L12 Ni3Ge(311), d_slab = 5.3 Å
functional: DFT-HSE06
remark: doubtful: it includes the strain energy of another functional's geometry
surface energy: 2.1 J/m2